## amorphous Si3N4, surface groups: 4.3 NH2/nm² + 4.3 NH/nm², reaction N-H* + Ru(PhEt)(Et-chd) → N-Ru(Et-chd)(PhEt·H)* (Ru(PhEt)(Et-chd) = (1-ethyl-1,4-cyclohexadiene)(ethylbenzene)ruthenium) at a full inhibitor layer of acetylacetone (enol) (bound by Hacac + NH2* → C5H7O2* + NH3; 3.4 per nm²), 1.16 nm² periodic slab, gas held at 10 Pa
transition-state theory on optB88-vdW//r2SCAN+rVV10 results
remark: not checked against measurements; crowded by its periodic images; from a constrained structure, not a true saddle; its edge-sharing tetrahedra may be unusually reactive; one patch of a glass that a learned potential made; the slab has a lower form; with estimated vibrations
log k (base 10, k in s⁻¹) for the surface reaction from the adsorbed state at 250 °C: -65.6

## methylated a-SiO2 (SiOCH model) with 2.8 Si-CH3 and 1.4 OH per nm², reaction CF3COOH → O2CCF3* + H* (opening one of the surface's Si-O bonds), 1.45 nm² periodic slab, gas held at 10 Pa
transition-state theory on optB88-vdW//r2SCAN+rVV10 results
remark: r2SCAN+rVV10 missed its lab check on sticking probabilities; one patch of a glass that a learned potential made; the slab may have a lower form; with estimated vibrations
log k (base 10, k in s⁻¹) for the surface reaction from the adsorbed state at 250 °C: -2.8

## Ru (0001), bare, reaction HfCpCl3 → Hf(C5H5)Cl2* + Cl* (HfCpCl3 = trichloro(cyclopentadienyl)hafnium) at a full inhibitor layer of aniline (bound by aniline → C6H6N* + ½ H2; 1.9 per nm²), 1.57 nm² periodic slab, gas held at 10 Pa
transition-state theory on rev-vdW-DF2//r2SCAN+rVV10 results
remark: not checked against measurements; an unconfirmed saddle; the inhibitors move aside, over an unknown barrier; with estimated vibrations
log k (base 10, k in s⁻¹) for the surface reaction from the adsorbed state at 250 °C: -2.9

## a-HfO2 with an OH site density of 6.7 sites/nm², reaction MoCl5 → MoCl4* + Cl* at a full inhibitor layer of ethanol (bound by EtOH + OH* → C2H5O* + H2O; 5.9 per nm²), less one molecule per cell,, 1.19 nm² periodic slab, gas held at 10 Pa
transition-state theory on HSE06-D3(BJ)//r2SCAN+rVV10 results
remark: not checked against measurements; its electronic state is in doubt; one patch of a glass that a learned potential made; with estimated vibrations
log k (base 10, k in s⁻¹) for the surface reaction from the adsorbed state at 400 °C: -3.5

## Mo (110), bare, reaction TaCl5 → TaCl4* + Cl* at a full inhibitor layer of aniline (bound by aniline → C6H6N* + ½ H2; 2.6 per nm²), less one molecule per cell,, 1.54 nm² periodic slab, gas held at 10 Pa
transition-state theory on rev-vdW-DF2//r2SCAN+rVV10 results
remark: not checked against measurements; with estimated vibrations
log k (base 10, k in s⁻¹) for the surface reaction from the adsorbed state at 400 °C: 7.3

## a-Al2O3 with an OH site density of 7.2 sites/nm², reaction SiH3(nBu) → SiH2(nBu)* + H* (SiH3(nBu) = butylsilane), 1.11 nm² periodic slab, gas held at 10 Pa
transition-state theory on optB88-vdW//r2SCAN+rVV10 results
remark: r2SCAN+rVV10 missed its lab check on sticking probabilities; includes a surface proton's move; one patch of a glass that a learned potential made; the slab has a lower form; with estimated vibrations
log k (base 10, k in s⁻¹) for the surface reaction from the adsorbed state at 250 °C: 1.6

## W (110), bare, reaction Hf(OtBu)4 → Hf(OtBu)3* + OtBu* (Hf(OtBu)4 = tetrakis(tert-butoxo)hafnium) at a full inhibitor layer of butylphosphonic acid (bound by BuPO3H2 → PC4H10O3* + ½ H2; 5.4 per nm²), 1.48 nm² periodic slab, gas held at 10 Pa
transition-state theory on rev-vdW-DF2//r2SCAN+rVV10 results
remark: not checked against measurements; a structure isn't fully relaxed; a surface atom is drawn up, over an unknown barrier; from a constrained structure, not a true saddle; the top may be a constrained point on the way into the layer; with estimated vibrations
log k (base 10, k in s⁻¹) for the surface reaction from the adsorbed state at 250 °C: -80.8

## bare TiN(100), reaction Mo(NtBu)2(NMe2)2 → Mo(NtBu)2(NMe2)* + NMe2* (Mo(NtBu)2(NMe2)2 = bis(tert-butylimido)bis(dimethylamido)molybdenum) at a full inhibitor layer of aniline (bound by aniline → C6H6N* + ½ H2; 4.5 per nm²), less one molecule per cell,, 1.78 nm² cell, gas at 10 Pa
transition-state theory on rev-vdW-DF2//r2SCAN+rVV10 results
remark: not checked against measurements; a higher saddle may lie on the way; from a constrained structure, not a true saddle; the inhibitors move aside, over an unknown barrier; with estimated vibrations
log k (base 10, k in s⁻¹) for the surface reaction from the adsorbed state at 250 °C: -22.7

## hydroxylated monoclinic ZrO2(-111), with 4.5 bridging OH per nm², reaction O-[C3H9Si]* + Zr(NMe2)4 → O-Zr(NMe2)3* + [C3H9Si]NMe2 (Zr(NMe2)4 = tetrakis(dimethylamido)zirconium) at a full inhibitor layer of (dimethylamino)trimethylsilane (bound by SiMe3(NMe2) + H* → SiC3H9* + C2H7N; 3.0 per nm²), less one molecule per cell,, 1.33 nm² cell, gas at 10 Pa
transition-state theory on ωB97M-V//r2SCAN+rVV10 results
remark: not checked against measurements; from a constrained structure, not a true saddle; the top may be a constrained point on the way into the layer; with estimated vibrations
log k (base 10, k in s⁻¹) for the surface reaction from the adsorbed state at 250 °C: -3.1